rev-vdW-DF2 predicts that H2 adsorbed on Mo(110) precovered with 2.3 (EtCp) per nm² (1.75 nm² cell) (remark: an adsorbed state may be short-lived; it may split as it lands) has a net atoms-in-molecules (AIM) charge of the adsorbate of -0.19 e, an adsorption-induced work function change of -0.01 eV and a largest harmonic frequency of the adsorbed species of 2333 cm^-1.
rev-vdW-DF2 gives SiH4/PtSi(011) (b < a < c setting, Si-terminated) with 15.8 Si/nm² preadsorbed (A = 1.58 nm²) (remark: the search may have missed a lower arrangement of the layer) a net atoms-in-molecules (AIM) charge of the adsorbate of -0.02 e, an adsorption-induced work function change of -0.04 eV and a largest harmonic frequency of the adsorbed species of 2177 cm^-1.
rev-vdW-DF2 predicts that CH2NCH2 adsorbed on Al-terminated Ni2Al3(10-11) has a net atoms-in-molecules (AIM) charge of the adsorbate of -1.60 e, a work-function difference between the surface with and without the adsorbate, one adsorbate per 1.21 nm² of 0.00 eV and a largest harmonic frequency of the adsorbed species of 2994 cm^-1.
r2SCAN+rVV10 predicts that W(CO)6 on the bare GaN(10-10) surface (associative (non-dissociative) adsorption at 1.01 nm⁻²) (remark: at best metastable, as a reacted form is lower in r2SCAN+rVV10) has a net QTAIM charge of the adsorbate of -0.27 e and an E_vac(after adsorption) − E_vac(before adsorption) of -0.32 eV.
rev-vdW-DF2 gives Al(CH3)2Cl adsorbed on Al-terminated γ-TiAl(110) precovered with 3.7 CH3CH(CH3)O per nm² (A = 1.37 nm²) (remark: an adsorbed state may be short-lived; the search may have missed a lower arrangement of the layer) a net atoms-in-molecules (AIM) charge of the adsorbate of -0.03 e, an adsorption-induced work function change of 0.27 eV and a largest harmonic frequency of the adsorbed species of 3017 cm^-1.
rev-vdW-DF2 gives cyclo[CCHCHCHCH] adsorbed on Si-terminated Mo3Si(110) precovered with 20.7 Si per nm² (A = 1.35 nm²) (remark: the surface itself rearranges; the layer rearranges into a lower form than its reference; an adsorbed state may be short-lived; the layer is metastable) a net atoms-in-molecules (AIM) charge of the adsorbate of -1.28 e, an adsorption-induced work function change of -0.26 eV and a largest harmonic frequency of the adsorbed species of 3131 cm^-1.
rev-vdW-DF2 gives SiCl4/NbSi2(10-12) (Si-terminated, Si precoverage 13.7 nm⁻²) (A = 1.53 nm²) (remark: the layer has a lower arrangement that the search missed) a net atoms-in-molecules (AIM) charge of the adsorbate of -0.05 e, an adsorption-induced work function change of -0.09 eV and a largest harmonic frequency of the adsorbed species of 592 cm^-1.
rev-vdW-DF2 gives Al(Me-amd)Cl adsorbed on Al/Cu-terminated θ-CuAl2(101) (Me-amd: N,N'-dimethylacetamidinate) a net atoms-in-molecules (AIM) charge of the adsorbate of 0.32 e, a work-function difference between the surface with and without the adsorbate, one adsorbate per 1.41 nm² of -0.75 eV and a largest harmonic frequency of the adsorbed species of 3049 cm^-1.
rev-vdW-DF2 predicts that HBr adsorbed on Al-terminated Al3Ti(110) precovered with 8.6 Br per nm² (1.4 nm² cell) (remark: the surface itself rearranges; the layer rearranges into a lower form than its reference; the layer has a lower arrangement that the search missed; may include a further rebuilding of the surface) has a net atoms-in-molecules (AIM) charge of the adsorbate of -0.03 e, an adsorption-induced work function change of 0.20 eV and a largest harmonic frequency of the adsorbed species of 2316 cm^-1.
rev-vdW-DF2 predicts that CoCl2 adsorbed on Si-terminated CoSi2(111) precovered with 16.1 Si per nm² (1.12 nm² cell) (remark: it may split as it lands) has a net atoms-in-molecules (AIM) charge of the adsorbate of -1.56 e, an adsorption-induced work function change of 0.05 eV and a largest harmonic frequency of the adsorbed species of 319 cm^-1.
rev-vdW-DF2 predicts that Ir(acac)(CO)2 adsorbed on Ir(211) precovered with 1.6 acac per nm² (1.82 nm² cell, acac: acetylacetonate) (remark: the layer rearranges into a higher form than its reference, and a lower one may exist; the layer has a lower arrangement that the search missed; the search may have missed a lower arrangement of the layer) has a net atoms-in-molecules (AIM) charge of the adsorbate of -0.39 e, an adsorption-induced work function change of 0.10 eV and a largest harmonic frequency of the adsorbed species of 3071 cm^-1.
rev-vdW-DF2 gives atomic H adsorbed on Al-terminated RuAl(100) precovered with 2.5 acac per nm² (1.61 nm² cell, acac: acetylacetonate) a net atoms-in-molecules (AIM) charge of the adsorbate of -0.75 e, an adsorption-induced work function change of 0.10 eV and a largest harmonic frequency of the adsorbed species of 1630 cm^-1.
r2SCAN+rVV10 predicts that O3 adsorbed on hydroxylated monoclinic ZrO2(-111), with 2.3 terminal OH, 2.3 bridging OH and 2.3 H2O per nm² (coverage 0.75 per nm², intact) has a net QTAIM charge of the adsorbate of -0.25 e and an E_vac(after adsorption) − E_vac(before adsorption) of -0.10 eV.
rev-vdW-DF2 predicts that SiH3Cl adsorbed on Si-terminated MnP-structured RhSi(011) (b < a < c) precovered with 10.1 F nm⁻² (A = 1.58 nm²) (remark: the surface itself rearranges; the layer rearranges into a lower form than its reference; an adsorbed state may be short-lived; the layer has a lower arrangement that the search missed; may include a further rebuilding of the surface) has a net atoms-in-molecules (AIM) charge of the adsorbate of 0.12 e, an adsorption-induced work function change of -0.56 eV and a largest harmonic frequency of the adsorbed species of 2256 cm^-1.
r2SCAN+rVV10 gives aniline adsorbed on AlN(0001), with OH on three in four of the top Al atoms and H2O on the rest (associative (non-dissociative) adsorption at 1.00 nm⁻²) (remark: the slab has an unscreened polarization field; the surface is metastable, as it has a lower form) a net QTAIM charge of the adsorbate of 0.09 e and an E_vac(after adsorption) − E_vac(before adsorption) of -0.50 eV.
r2SCAN+rVV10 predicts that Cu(110) with adsorbed OH and no other surface species or termination layer (associative (non-dissociative) adsorption at 0.93 nm⁻²) has a net QTAIM charge of the adsorbate of -0.59 e, a work function change upon adsorption of 0.03 eV and an absolute value of the Hirshfeld magnetic moment on the adsorbate of 0.00 μ_B.
rev-vdW-DF2 gives the SiFCH3/Pt(111) adsorption system a net atoms-in-molecules (AIM) charge of the adsorbate of 1.03 e, a work-function difference between the surface with and without the adsorbate, one adsorbate per 1.29 nm² of -0.30 eV and a largest harmonic frequency of the adsorbed species of 3019 cm^-1.
rev-vdW-DF2 predicts that I adatom on Si-terminated tetragonal MoSi2(112) at a CO precoverage of 9.7 nm⁻² (A = 1.24 nm²) (remark: the surface itself rearranges; the layer rearranges into a higher form than its reference, and a lower one may exist; an adsorbed state may be short-lived; the layer has a lower arrangement that the search missed; may include a further rebuilding of the surface) has a net atoms-in-molecules (AIM) charge of the adsorbate of -0.39 e, an adsorption-induced work function change of -0.60 eV and a largest harmonic frequency of the adsorbed species of 147 cm^-1.
rev-vdW-DF2 gives Al(CH3)* on Al/Rh-terminated RhAl(110) with 6.9 Al(CH3)/nm² preadsorbed (A = 1.01 nm²) a net atoms-in-molecules (AIM) charge of the adsorbate of 1.07 e, an adsorption-induced work function change of -0.04 eV and a largest harmonic frequency of the adsorbed species of 3025 cm^-1.
r2SCAN+rVV10 gives tBuNH2 adsorbed on bare monoclinic HfO2(-111) (associative (non-dissociative) adsorption at 0.76 nm⁻²) a net QTAIM charge of the adsorbate of 0.08 e and an E_vac(after adsorption) − E_vac(before adsorption) of -0.79 eV.
r2SCAN+rVV10 predicts that CF4 adsorbed on Ge(100)-(2×1), with one OH and one H on each dimer, and every OH on the same side of the row (coverage 0.78 per nm², intact) has a net QTAIM charge of the adsorbate of -0.03 e and an E_vac(after adsorption) − E_vac(before adsorption) of -0.01 eV.
rev-vdW-DF2 gives atomic I on MeCp-precovered (1.9 nm⁻²) Rh(111) (A = 1.57 nm²) a net atoms-in-molecules (AIM) charge of the adsorbate of -0.13 e, an adsorption-induced work function change of 0.00 eV and a largest harmonic frequency of the adsorbed species of 116 cm^-1.
r2SCAN+rVV10 predicts that SiH2I2 adsorbed on Si(100)-(2×1), with one NH2 and one H on each dimer, and every NH2 on the same side of the row (coverage 0.85 per nm², intact) (remark: at best metastable, as a reacted form is lower in r2SCAN+rVV10) has a net QTAIM charge of the adsorbate of -0.02 e and an E_vac(after adsorption) − E_vac(before adsorption) of 1.21 eV.
rev-vdW-DF2 gives CH2CHCHC on the Si/Ti-terminated C54 TiSi2(131) surface (a < b < c setting) a net atoms-in-molecules (AIM) charge of the adsorbate of -1.95 e, a work-function difference between the surface with and without the adsorbate, one adsorbate per 1.11 nm² of -0.08 eV and a largest harmonic frequency of the adsorbed species of 3088 cm^-1.